Simulation summary

r2SCAN meta-GGA run on amorphous form of InGaZnO4, H atom (of a hydroxyl; nearest O at 0.981 and 1.92 Å; its O has In at 2.19 Å (which has 6 O), In at 2.27 Å (5 O)) at interstitial H (charge -1; as a hydroxyl; nearest metals Ga at 2.4 Å, In at 2.5 Å, In at 2.7 Å, In at 2.9 Å and In at 3.1 Å) (remark: such values missed their lab check, which had only other elements; a learned potential made the glass; metals trap two of the electrons, and in HSE06 such forms are almost never as stable as charge +1; includes a lasting rearrangement of the glass) finished: quadrupole coupling C_Q of ²H = 0.246 MHz, field-gradient asymmetry η = 0.05